Relaxed structures from a DFT study of these cases:
- a 2-atom Co cluster on α-cristobalite SiO2(101) with 4.9 Si-H per nm²
- a single Co adatom on α-cristobalite SiO2(101) with 4.9 Si-H per nm²
- a 3-atom Co cluster on α-cristobalite SiO2(101) with 4.9 Si-H per nm²
- a 4-atom Co cluster on α-cristobalite SiO2(101) with 4.9 Si-H per nm²
- a 5-atom Co cluster on α-cristobalite SiO2(101) with 4.9 Si-H per nm²
- a 6-atom Co cluster on α-cristobalite SiO2(101) with 4.9 Si-H per nm²

They can include metastable forms and reference structures, such as a clean host or a free molecule. Learned potentials proposed many of the starting structures, and made any amorphous part.

A slab (Co5H16O56Si32, net moment 7 μB), relaxed in rev-vdW-DF2 with the first 40 atoms held:
109
Lattice="12.8567 0 0 -2.0524 12.6918 0 0 0 26.7" pbc="T T F"
H 7.08 2.814 2
H 3.353 5.987 2
H -0.375 9.16 2
H 8.755 12.333 2
H 1.73 0.184 2.474
H 10.859 3.357 2.474
H 7.132 6.53 2.474
H 3.405 9.703 2.474
O 5.86 1.102 3.332
O 2.133 4.275 3.332
O 11.262 7.448 3.332
O 7.535 10.621 3.332
Si 6.589 2.542 3.355
Si 2.862 5.715 3.355
Si -0.866 8.888 3.355
Si 8.264 12.061 3.355
Si 2.254 0.294 3.843
O 9.267 0.518 3.774
Si 11.383 3.467 3.843
O 5.539 3.691 3.774
Si 7.656 6.64 3.843
O 1.812 6.864 3.774
Si 3.929 9.813 3.843
O 10.941 10.037 3.774
O 0 2.816 3.898
O 9.129 5.989 3.898
O 5.402 9.162 3.898
O 1.675 12.335 3.898
Si 5.232 0.017 4.345
O 2.383 1.84 4.29
Si 1.505 3.19 4.345
O 11.512 5.013 4.29
Si 10.634 6.363 4.345
O 7.785 8.186 4.29
Si 6.907 9.536 4.345
O 4.058 11.359 4.29
O 7.806 2.578 4.414
O 4.078 5.75 4.414
O 0.351 8.923 4.414
O 9.48 12.096 4.414
Si 5.38 4.899 4.832
Si 9.106 1.715 4.853
O 10.413 2.678 4.89
O 6.69 5.853 4.891
Si 1.653 8.06 4.869
O 2.959 9.026 4.891
Si 10.783 11.237 4.867
O -0.765 12.196 4.891
O 5.23 0.707 5.797
O 6.865 10.224 5.845
O 1.65 3.822 5.857
O 10.585 6.823 5.912
O 8.919 1.055 6.322
O 5.172 4.284 6.312
O 1.475 7.461 6.369
O 10.627 10.626 6.363
Si 4.855 0.418 7.333
O 0.527 2.032 7.335
Si 1.205 3.503 7.396
O 5.701 8.547 7.437
Si 6.439 9.996 7.411
Si 10.148 6.624 7.474
O 2.221 11.613 7.511
O 11.24 0.562 7.594
Si 9.751 1.182 7.714
Si 5.89 4.519 7.734
O 3.773 1.518 7.817
O 7.311 3.69 7.792
O 0.098 4.611 7.84
O 9.363 5.25 7.84
O 3.651 6.901 7.839
Si 2.168 7.575 7.842
O 9.147 7.849 7.837
O -0.01 10.12 7.788
Si -1.512 10.748 7.823
O 6.278 0.666 8.125
O 9.856 2.748 8.138
O 6.131 6.062 8.14
O 5.399 11.078 8.065
Si 12.665 0.944 8.293
O 2.357 9.122 8.314
O 7.774 10.022 8.343
O -1.331 12.288 8.314
O 11.482 6.735 8.403
Si 5.135 7.346 8.361
Si 1.462 10.478 8.407
O 2.369 3.519 8.548
Si 8.784 3.909 8.597
O 8.965 0.317 8.834
O 4.915 3.809 8.827
Si -0.099 5.846 8.892
O 1.229 6.794 8.909
Si 9.015 9.104 8.866
O 10.406 9.961 8.889
Si 3.709 2.663 9.014
Si 5.37 12.474 8.973
Co 6.464 2.35 9.434
H 12.494 1.455 9.671
H 5.124 7.717 9.792
H 1.365 10.937 9.809
H 9.171 4.305 10.206
H 8.751 8.651 10.245
H -0.325 5.348 10.262
H 3.091 2.067 10.527
H 5.009 11.892 10.477
Co 8.205 3.099 10.642
Co 4.597 1.634 10.769
Co 6.955 0.765 11
Co 6.213 2.822 11.665

A slab (Co6H16O56Si32, net moment 10 μB), relaxed in r2SCAN+rVV10 with the first 40 atoms held:
110
Lattice="12.8567 0 0 -2.0524 12.6918 0 0 0 26.7" pbc="T T F"
H 7.08 2.814 2
H 3.353 5.987 2
H -0.375 9.16 2
H 8.755 12.333 2
H 1.73 0.184 2.474
H 10.859 3.357 2.474
H 7.132 6.53 2.474
H 3.405 9.703 2.474
O 5.86 1.102 3.332
O 2.133 4.275 3.332
O 11.262 7.448 3.332
O 7.535 10.621 3.332
Si 6.589 2.542 3.355
Si 2.862 5.715 3.355
Si -0.866 8.888 3.355
Si 8.264 12.061 3.355
Si 2.254 0.294 3.843
O 9.267 0.518 3.774
Si 11.383 3.467 3.843
O 5.539 3.691 3.774
Si 7.656 6.64 3.843
O 1.812 6.864 3.774
Si 3.929 9.813 3.843
O 10.941 10.037 3.774
O 0 2.816 3.898
O 9.129 5.989 3.898
O 5.402 9.162 3.898
O 1.675 12.335 3.898
Si 5.232 0.017 4.345
O 2.383 1.84 4.29
Si 1.505 3.19 4.345
O 11.512 5.013 4.29
Si 10.634 6.363 4.345
O 7.785 8.186 4.29
Si 6.907 9.536 4.345
O 4.058 11.359 4.29
O 7.806 2.578 4.414
O 4.078 5.75 4.414
O 0.351 8.923 4.414
O 9.48 12.096 4.414
Si 9.103 1.719 4.845
Si 1.653 8.065 4.847
Si 10.781 11.247 4.818
O 10.403 2.678 4.865
Si 5.378 4.891 4.85
O 6.678 5.851 4.863
O 2.949 9.03 4.864
O -0.774 12.197 4.864
O 5.269 0.679 5.816
O 10.619 7.002 5.843
O 6.913 10.205 5.809
O 1.518 3.746 5.862
O 8.94 1.11 6.339
O 5.221 4.294 6.342
O 1.512 7.458 6.335
O 10.619 10.607 6.285
Si 5.038 0.307 7.363
Si 1.23 3.388 7.416
Si 10.358 6.678 7.414
O 6.126 8.305 7.426
Si 6.706 9.802 7.354
O 0.163 10.196 7.411
O 11.278 0.696 7.525
O 9.733 5.188 7.48
O 2.473 11.475 7.451
O 0.675 1.896 7.599
O 7.486 3.81 7.645
O 3.808 7.016 7.619
Si -1.352 10.694 7.612
Si 9.771 1.21 7.72
Si 5.978 4.37 7.772
Si 2.282 7.521 7.757
O 3.936 1.279 8.015
O 0.147 4.44 7.983
O 5.606 10.788 8.023
O 6.447 0.454 8.149
O 9.352 7.713 8.137
O 8.127 9.975 8.089
O 2.609 3.557 8.248
O -1.09 6.741 8.206
Si 1.539 10.43 8.25
O 9.754 2.7 8.322
Si 8.922 4.093 8.343
O 6.061 5.879 8.331
Si 5.252 7.276 8.318
O 2.33 9.031 8.333
O -1.323 12.174 8.263
Si 12.629 0.84 8.48
O 10.764 9.77 8.732
O 9.006 0.212 8.812
O 5.169 3.463 8.833
Si 0.061 5.804 8.848
O 1.478 6.589 8.796
Si 5.469 12.164 8.849
Si 3.777 2.642 8.886
Si 9.218 9.122 8.985
H 1.241 10.923 9.604
H 8.768 4.535 9.735
H 5.092 7.785 9.686
H 12.427 2.041 9.762
Co 10.455 11.286 10.145
H -0.249 5.502 10.25
H 5.085 11.93 10.243
Co 8.171 11.954 10.182
H 3.474 2.304 10.28
H 8.36 8.386 10.336
Co 11.947 0.79 10.559
Co 8.731 9.732 11.032
Co 7.158 11.124 12.058
Co 9.402 11.746 12.106

A slab (Co6H16O56Si32, net moment 14 μB), relaxed in r2SCAN+rVV10 with the first 40 atoms held:
110
Lattice="12.8567 0 0 -2.0524 12.6918 0 0 0 26.7" pbc="T T F"
H 7.08 2.814 2
H 3.353 5.987 2
H -0.375 9.16 2
H 8.755 12.333 2
H 1.73 0.184 2.474
H 10.859 3.357 2.474
H 7.132 6.53 2.474
H 3.405 9.703 2.474
O 5.86 1.102 3.332
O 2.133 4.275 3.332
O 11.262 7.448 3.332
O 7.535 10.621 3.332
Si 6.589 2.542 3.355
Si 2.862 5.715 3.355
Si -0.866 8.888 3.355
Si 8.264 12.061 3.355
Si 2.254 0.294 3.843
O 9.267 0.518 3.774
Si 11.383 3.467 3.843
O 5.539 3.691 3.774
Si 7.656 6.64 3.843
O 1.812 6.864 3.774
Si 3.929 9.813 3.843
O 10.941 10.037 3.774
O 0 2.816 3.898
O 9.129 5.989 3.898
O 5.402 9.162 3.898
O 1.675 12.335 3.898
Si 5.232 0.017 4.345
O 2.383 1.84 4.29
Si 1.505 3.19 4.345
O 11.512 5.013 4.29
Si 10.634 6.363 4.345
O 7.785 8.186 4.29
Si 6.907 9.536 4.345
O 4.058 11.359 4.29
O 7.806 2.578 4.414
O 4.078 5.75 4.414
O 0.351 8.923 4.414
O 9.48 12.096 4.414
Si 9.099 1.719 4.838
Si 5.376 4.892 4.848
Si 1.649 8.065 4.848
Si 10.778 11.239 4.841
O 10.403 2.672 4.865
O 6.68 5.849 4.864
O 2.954 9.021 4.865
O -0.771 12.185 4.865
O 5.264 0.653 5.831
O 1.537 3.814 5.833
O 10.691 6.995 5.832
O 6.961 10.177 5.829
O 8.862 1.113 6.317
O 5.195 4.31 6.341
O 1.459 7.489 6.343
O 10.592 10.622 6.328
Si 1.002 3.602 7.345
Si 10.168 6.798 7.341
Si 6.419 9.956 7.326
Si 4.782 0.463 7.356
O 0.22 2.213 7.447
O 9.342 5.417 7.416
O 5.65 8.544 7.383
O 1.999 11.719 7.477
O 11.094 0.667 7.653
Si 9.643 1.334 7.714
O 0.001 4.821 7.711
O 9.203 8.045 7.712
O 5.417 11.157 7.723
O 3.754 1.629 7.768
Si 5.824 4.505 7.82
Si 2.094 7.668 7.82
Si -1.592 10.899 7.766
O 7.288 3.831 7.897
O 3.562 6.999 7.881
O -0.152 10.183 7.878
O 9.72 2.899 8.087
O -1.426 12.444 8.128
O 5.99 6.072 8.195
O 2.257 9.228 8.218
O 6.07 0.567 8.345
Si 8.8 4.205 8.343
O 2.254 3.69 8.371
O 11.374 6.837 8.412
Si 5.061 7.387 8.354
O 7.64 10.011 8.391
Si 1.349 10.556 8.392
Si 12.508 1.058 8.48
Si 3.536 2.827 8.848
Si -0.176 5.967 8.838
Si 8.96 9.185 8.822
Si 5.273 12.353 8.803
O 8.722 0.549 8.858
O 4.844 3.786 8.877
O 1.118 6.941 8.879
O 10.238 10.238 8.897
H 5.086 7.85 9.75
H 0.673 1.689 9.777
H 8.864 4.589 9.761
H 1.325 10.973 9.801
H 3.336 2.295 10.198
H -0.375 5.405 10.178
H 8.807 8.642 10.175
H 5.077 11.84 10.163
Co 9.858 11.697 10.43
Co 10.036 0.416 10.566
Co 12.309 1.281 10.664
Co 10.582 2.004 12.116
Co 9.388 12.61 12.48
Co 9.153 0.133 12.677

A slab (Co6H16O56Si32, net moment 14 μB), relaxed in r2SCAN+rVV10 with the first 40 atoms held:
110
Lattice="12.8567 0 0 -2.0524 12.6918 0 0 0 26.7" pbc="T T F"
H 7.08 2.814 2
H 3.353 5.987 2
H -0.375 9.16 2
H 8.755 12.333 2
H 1.73 0.184 2.474
H 10.859 3.357 2.474
H 7.132 6.53 2.474
H 3.405 9.703 2.474
O 5.86 1.102 3.332
O 2.133 4.275 3.332
O 11.262 7.448 3.332
O 7.535 10.621 3.332
Si 6.589 2.542 3.355
Si 2.862 5.715 3.355
Si -0.866 8.888 3.355
Si 8.264 12.061 3.355
Si 2.254 0.294 3.843
O 9.267 0.518 3.774
Si 11.383 3.467 3.843
O 5.539 3.691 3.774
Si 7.656 6.64 3.843
O 1.812 6.864 3.774
Si 3.929 9.813 3.843
O 10.941 10.037 3.774
O 0 2.816 3.898
O 9.129 5.989 3.898
O 5.402 9.162 3.898
O 1.675 12.335 3.898
Si 5.232 0.017 4.345
O 2.383 1.84 4.29
Si 1.505 3.19 4.345
O 11.512 5.013 4.29
Si 10.634 6.363 4.345
O 7.785 8.186 4.29
Si 6.907 9.536 4.345
O 4.058 11.359 4.29
O 7.806 2.578 4.414
O 4.078 5.75 4.414
O 0.351 8.923 4.414
O 9.48 12.096 4.414
Si 9.104 1.72 4.847
Si 5.377 4.893 4.848
Si 1.648 8.064 4.841
Si 10.78 11.241 4.833
O 10.408 2.675 4.864
O 6.681 5.848 4.864
O 2.955 9.012 4.863
O -0.777 12.196 4.865
O 5.239 0.611 5.845
O 1.559 3.827 5.829
O 10.667 7.007 5.828
O 6.947 10.185 5.825
O 8.915 1.139 6.338
O 5.19 4.319 6.342
O 1.453 7.437 6.32
O 10.593 10.63 6.319
Si 1.031 3.641 7.338
Si 10.168 6.799 7.343
Si 6.45 9.974 7.343
Si 4.697 0.412 7.358
O 0.206 2.257 7.413
O 9.426 5.374 7.443
O 5.743 8.527 7.432
O 1.819 11.735 7.491
O 3.718 1.65 7.713
O 0.057 4.878 7.706
Si 2.156 7.706 7.747
Si 9.538 1.325 7.82
Si 5.831 4.494 7.817
O 3.603 7 7.824
O 9.154 7.984 7.759
Si -1.578 10.884 7.751
O 5.404 11.123 7.76
O 11.007 0.657 7.891
O 7.304 3.835 7.866
O -0.14 10.171 7.913
O 2.319 9.264 8.054
O -1.471 12.445 8.11
O 9.709 2.885 8.215
O 5.999 6.05 8.228
Si 12.508 1.06 8.347
O 5.954 0.483 8.378
O 2.244 3.678 8.402
Si 8.795 4.21 8.377
O 11.423 6.898 8.365
Si 5.089 7.38 8.363
O 7.718 10.077 8.353
Si 1.401 10.545 8.56
Si 3.548 2.806 8.832
Si -0.147 6.031 8.82
Si 8.978 9.186 8.832
Si 5.196 12.322 8.842
O 8.554 0.593 8.863
O 4.854 3.763 8.872
O 1.185 7.007 8.89
O 10.341 10.111 8.871
H 12.556 1.453 9.761
H 8.789 4.649 9.78
H 5.043 7.825 9.763
H 2.435 11.233 9.778
Co -0.699 9.725 10.115
H 3.343 2.252 10.174
H -0.328 5.465 10.16
H 8.775 8.68 10.192
H 5.014 11.79 10.195
Co 0.982 8.227 10.719
Co 1.364 10.589 10.766
Co -0.833 8.409 12.06
Co -0.434 10.664 12.192
Co 1.219 9.229 12.753

A slab (Co6H16O56Si32, net moment 10 μB), relaxed in r2SCAN+rVV10 with the first 40 atoms held:
110
Lattice="12.8567 0 0 -2.0524 12.6918 0 0 0 26.7" pbc="T T F"
H 7.08 2.814 2
H 3.353 5.987 2
H -0.375 9.16 2
H 8.755 12.333 2
H 1.73 0.184 2.474
H 10.859 3.357 2.474
H 7.132 6.53 2.474
H 3.405 9.703 2.474
O 5.86 1.102 3.332
O 2.133 4.275 3.332
O 11.262 7.448 3.332
O 7.535 10.621 3.332
Si 6.589 2.542 3.355
Si 2.862 5.715 3.355
Si -0.866 8.888 3.355
Si 8.264 12.061 3.355
Si 2.254 0.294 3.843
O 9.267 0.518 3.774
Si 11.383 3.467 3.843
O 5.539 3.691 3.774
Si 7.656 6.64 3.843
O 1.812 6.864 3.774
Si 3.929 9.813 3.843
O 10.941 10.037 3.774
O 0 2.816 3.898
O 9.129 5.989 3.898
O 5.402 9.162 3.898
O 1.675 12.335 3.898
Si 5.232 0.017 4.345
O 2.383 1.84 4.29
Si 1.505 3.19 4.345
O 11.512 5.013 4.29
Si 10.634 6.363 4.345
O 7.785 8.186 4.29
Si 6.907 9.536 4.345
O 4.058 11.359 4.29
O 7.806 2.578 4.414
O 4.078 5.75 4.414
O 0.351 8.923 4.414
O 9.48 12.096 4.414
Si 9.108 1.725 4.841
Si 5.371 4.899 4.831
O 10.409 2.679 4.867
O 6.686 5.834 4.869
Si 1.655 8.063 4.853
O 2.951 9.028 4.862
Si 10.776 11.233 4.857
O -0.776 12.19 4.863
O 1.532 3.817 5.835
O 10.637 6.994 5.833
O 6.968 10.173 5.816
O 5.27 0.604 5.863
O 8.915 1.178 6.347
O 5.088 4.31 6.306
O 1.522 7.452 6.34
O 10.561 10.642 6.341
Si 4.676 0.326 7.341
O 0.23 2.116 7.34
Si 0.971 3.553 7.324
Si 10.073 6.806 7.334
O 5.669 8.43 7.311
Si 6.357 9.883 7.27
O 1.811 11.625 7.324
O 9.303 5.365 7.38
O 5.29 11.069 7.585
O 7.206 3.724 7.735
O -0.073 4.713 7.733
O 9.047 7.984 7.722
Si 9.489 1.343 7.845
O 3.689 1.534 7.753
Si 5.748 4.428 7.761
Si 2.117 7.622 7.842
Si -1.743 10.776 7.86
O 10.954 0.697 7.973
O 3.599 6.996 7.994
O -0.271 10.104 7.953
O 6.024 5.981 8.195
O 2.179 9.189 8.243
O 9.585 2.898 8.323
Si 8.646 4.213 8.286
O -1.57 12.343 8.252
Si 12.492 1.019 8.374
O 2.185 3.58 8.395
O 11.312 6.79 8.374
O 7.538 10.066 8.377
Si 1.244 10.504 8.357
O 5.85 0.284 8.476
Si 5.118 7.408 8.496
Si 5.187 12.192 8.744
O 8.47 0.541 8.811
Si 3.494 2.733 8.83
O 4.796 3.702 8.835
Si -0.237 5.929 8.804
O 1.091 6.85 8.826
O 10.11 10.057 8.888
Si 8.795 9.064 8.979
H 12.578 1.534 9.749
H 8.442 4.782 9.673
H 1.31 11.027 9.73
Co 7.214 6.332 9.835
H 4.875 9.195 9.943
H 5.22 11.528 10.102
H 3.317 2.208 10.187
H -0.444 5.397 10.156
Co 6.531 10.026 10.268
Co 5.602 7.984 10.532
Co 7.938 8.267 10.871
H 8.177 6.578 11.18
Co 6.704 6.702 12.127
Co 6.525 9.092 12.499

A slab (Co6H16O56Si32, net moment 12 μB), relaxed in PBEsol with the first 40 atoms held:
110
Lattice="12.8567 0 0 -2.0524 12.6918 0 0 0 26.7" pbc="T T F"
H 7.08 2.814 2
H 3.353 5.987 2
H -0.375 9.16 2
H 8.755 12.333 2
H 1.73 0.184 2.474
H 10.859 3.357 2.474
H 7.132 6.53 2.474
H 3.405 9.703 2.474
O 5.86 1.102 3.332
O 2.133 4.275 3.332
O 11.262 7.448 3.332
O 7.535 10.621 3.332
Si 6.589 2.542 3.355
Si 2.862 5.715 3.355
Si -0.866 8.888 3.355
Si 8.264 12.061 3.355
Si 2.254 0.294 3.843
O 9.267 0.518 3.774
Si 11.383 3.467 3.843
O 5.539 3.691 3.774
Si 7.656 6.64 3.843
O 1.812 6.864 3.774
Si 3.929 9.813 3.843
O 10.941 10.037 3.774
O 0 2.816 3.898
O 9.129 5.989 3.898
O 5.402 9.162 3.898
O 1.675 12.335 3.898
Si 5.232 0.017 4.345
O 2.383 1.84 4.29
Si 1.505 3.19 4.345
O 11.512 5.013 4.29
Si 10.634 6.363 4.345
O 7.785 8.186 4.29
Si 6.907 9.536 4.345
O 4.058 11.359 4.29
O 7.806 2.578 4.414
O 4.078 5.75 4.414
O 0.351 8.923 4.414
O 9.48 12.096 4.414
Si 10.776 11.239 4.848
Si 9.107 1.718 4.861
O 10.414 2.677 4.881
Si 5.38 4.891 4.861
O 6.687 5.85 4.881
Si 1.651 8.064 4.854
O 2.962 9.015 4.881
O -0.772 12.192 4.883
O 1.564 3.82 5.843
O 10.693 7 5.84
O 6.948 10.165 5.843
O 5.257 0.619 5.851
O 1.468 7.439 6.345
O 10.515 10.652 6.34
O 8.921 1.145 6.367
O 5.191 4.322 6.367
Si 10.163 6.761 7.346
Si 4.767 0.429 7.39
Si 1.059 3.624 7.367
O 9.397 5.342 7.398
Si 6.471 9.97 7.377
O 0.247 2.228 7.453
O 5.737 8.533 7.502
O -0.074 10.184 7.601
O 1.968 11.719 7.578
O 3.749 1.645 7.744
O 0.083 4.867 7.748
Si -1.528 10.849 7.728
Si 9.572 1.324 7.848
Si 2.151 7.716 7.789
O 9.141 7.954 7.753
O 5.442 11.14 7.796
O 11.041 0.642 7.9
O 7.303 3.806 7.908
Si 5.835 4.493 7.851
O 3.59 6.981 7.901
O 2.33 9.266 8.146
O -1.437 12.402 8.171
O 9.74 2.886 8.261
O 6.015 6.051 8.274
O 6.044 0.567 8.387
Si 12.542 1.028 8.391
O 2.27 3.677 8.44
Si 8.8 4.205 8.397
O 11.376 6.831 8.426
Si 5.085 7.376 8.433
O 7.762 10.075 8.379
Si 1.302 10.534 8.516
Si 9.017 9.156 8.834
O 8.625 0.585 8.932
Si 3.57 2.792 8.878
O 4.87 3.769 8.93
Si -0.154 6.009 8.873
O 1.13 7.064 8.938
O 10.426 10.043 8.89
Si 5.238 12.343 8.883
H 12.576 1.423 9.818
H 8.818 4.688 9.798
H 5.051 7.804 9.851
H 3.358 2.232 10.23
H -0.31 5.452 10.233
H 8.836 8.661 10.217
H 5 11.81 10.24
Co 0.807 8.52 10.498
Co -1.118 9.78 10.522
H 2.404 11.188 10.482
Co 0.977 10.755 10.669
Co -0.473 8.572 12.305
Co 1.502 9.557 12.45
Co -0.398 10.797 12.427

A slab (Co6H16O56Si32, net moment 12 μB), relaxed in rev-vdW-DF2 with the first 40 atoms held:
110
Lattice="12.8567 0 0 -2.0524 12.6918 0 0 0 26.7" pbc="T T F"
H 7.08 2.814 2
H 3.353 5.987 2
H -0.375 9.16 2
H 8.755 12.333 2
H 1.73 0.184 2.474
H 10.859 3.357 2.474
H 7.132 6.53 2.474
H 3.405 9.703 2.474
O 5.86 1.102 3.332
O 2.133 4.275 3.332
O 11.262 7.448 3.332
O 7.535 10.621 3.332
Si 6.589 2.542 3.355
Si 2.862 5.715 3.355
Si -0.866 8.888 3.355
Si 8.264 12.061 3.355
Si 2.254 0.294 3.843
O 9.267 0.518 3.774
Si 11.383 3.467 3.843
O 5.539 3.691 3.774
Si 7.656 6.64 3.843
O 1.812 6.864 3.774
Si 3.929 9.813 3.843
O 10.941 10.037 3.774
O 0 2.816 3.898
O 9.129 5.989 3.898
O 5.402 9.162 3.898
O 1.675 12.335 3.898
Si 5.232 0.017 4.345
O 2.383 1.84 4.29
Si 1.505 3.19 4.345
O 11.512 5.013 4.29
Si 10.634 6.363 4.345
O 7.785 8.186 4.29
Si 6.907 9.536 4.345
O 4.058 11.359 4.29
O 7.806 2.578 4.414
O 4.078 5.75 4.414
O 0.351 8.923 4.414
O 9.48 12.096 4.414
Si 9.105 1.715 4.867
O 10.415 2.677 4.89
Si 5.378 4.888 4.867
O 6.689 5.849 4.891
Si 1.649 8.061 4.861
O 2.963 9.014 4.89
Si 10.773 11.235 4.854
O -0.771 12.191 4.892
O 5.263 0.642 5.847
O 1.569 3.831 5.842
O 10.695 7.011 5.84
O 6.946 10.177 5.843
O 1.456 7.42 6.348
O 10.5 10.631 6.34
O 8.914 1.123 6.367
O 5.18 4.302 6.369
Si 10.145 6.756 7.34
Si 4.748 0.42 7.377
O 0.244 2.201 7.416
Si 1.042 3.612 7.358
O 9.389 5.324 7.368
Si 6.446 9.961 7.37
O 5.721 8.51 7.467
O 1.96 11.69 7.502
O -0.09 10.134 7.608
O 3.708 1.617 7.75
O 0.046 4.845 7.739
Si -1.542 10.815 7.731
Si 9.571 1.297 7.85
Si 2.14 7.684 7.797
O 9.11 7.942 7.75
O 5.403 11.122 7.795
O 11.041 0.606 7.901
O 7.302 3.773 7.906
Si 5.832 4.465 7.854
O 3.582 6.943 7.908
O 2.335 9.238 8.151
O -1.425 12.374 8.168
O 9.753 2.865 8.255
O 6.019 6.028 8.274
O 6.01 0.548 8.403
Si 12.55 1.004 8.375
Si 8.806 4.186 8.38
O 11.349 6.821 8.439
Si 5.084 7.356 8.422
O 7.727 10.064 8.391
O 2.243 3.666 8.451
Si 1.309 10.524 8.482
Si 8.987 9.142 8.841
O 8.61 0.564 8.931
Si 3.545 2.773 8.887
O 4.858 3.739 8.93
Si -0.179 5.986 8.873
O 1.108 7.041 8.944
O 10.404 10.024 8.9
Si 5.215 12.326 8.89
H 12.592 1.419 9.793
H 8.829 4.684 9.772
H 5.061 7.805 9.83
H 3.333 2.215 10.235
H -0.337 5.419 10.223
H 8.798 8.636 10.214
H 4.994 11.791 10.244
Co 0.822 8.546 10.561
Co -1.122 9.818 10.594
H 2.424 11.315 10.568
Co 1.002 10.807 10.657
Co -0.427 8.656 12.411
Co 1.566 9.661 12.478
Co -0.358 10.911 12.46
